DFT results

GeSb2Te4, 2D sheet, +1.5% in-plane biaxial strain by PBEsol (remark: doubtful) => EA 4.98 eV
SnSiSSe3, 2D sheet, +2.4% in-plane biaxial strain by PBEsol (remark: doubtful) => EA 5.86 eV
HgGeSe2, 2D sheet by PBEsol (remark: doubtful) => EA 5.38 eV
Ge5SiP6, 2D sheet by HSE06+D3(BJ) => EA 3.66 eV
Bi3SbSe2Te4, 2D sheet, -0.75% in-plane biaxial strain by PBE+rVV10L (remark: doubtful) => EA 4.66 eV
GeSe, sheet, -3% biaxial strain in its plane by PBEsol => EA 3.36 eV
MoS2, 2D sheet, uniaxial ΔL/L0 = +1.5% along the in-plane direction orthogonal to a shortest lattice vector by PBE => EA 4.34 eV
Sc2Ge2Se5, 2D sheet, -1% in-plane biaxial strain by PBE => EA 4.74 eV
Sb2Te3, 2D sheet by PBEsol => EA 4.29 eV
HfS2, 2D sheet, uniaxial Δa/a0 = +1%, with a the shortest lattice vector by RPBE => EA 4.97 eV
GeBiSbTe4, 2D sheet by PBEsol => EA 4.18 eV
Ge3Si3P4As2, sheet, +1% biaxial strain in its plane by HSE06@PBE (remark: doubtful) => EA 3.64 eV
BiSbSe2Te, sheet, +1.5% biaxial strain in its plane by rSCAN => EA 4.88 eV
CdPb3O4, 2D sheet, +2.4% in-plane biaxial strain by HSE06@PBE (remark: doubtful) => EA 2.60 eV
CdF2, sheet, +3.2% uniaxial strain along a shortest lattice vector by RPBE => EA 4.59 eV
SnSe2, 2D sheet, uniaxial ΔL/L0 = +2.4% along the in-plane direction orthogonal to a shortest lattice vector by HSE06@PBE => EA 5.22 eV